First-principles data

formula & symmetry & theory & result \\
\hline
K3Na3GeI8 & R-3m & r2SCAN+rVV10 & shortest Ge–I bond length 3.05 Å; shortest Na–I bond length 3.20 Å; shortest K–I bond length 3.45 Å \\
NiCu4ZnAl2 & P4/mmm & DFT (r2SCAN) & shortest Cu–Al bond length 2.57 Å; shortest Ni–Cu bond length 2.57 Å; shortest Zn–Al bond length 2.58 Å \\
CsMoP2O7 & P21/c & r2SCAN+U & shortest P–O bond length 1.50 Å; shortest Mo–O bond length 2.09 Å; shortest Cs–O bond length 2.98 Å \\
YNiRhSn & F-43m & DFT (r2SCAN) & shortest Ni–Sn bond length 2.83 Å; shortest Rh–Sn bond length 2.83 Å; shortest Y–Ni bond length 2.83 Å \\